Crystal	System	Theory	Remark	Isotropic Pt-195 hyperfine coupling constant of the atom with the largest spin density, charge state -2 [MHz]
Pt_Si + H near the SiO$_2$/Si(001) interface (model 3)	3.4 Å from interface 1 on the Si side	hybrid DFT (HSE06)	one site in one model; this method missed its lab check	-17.8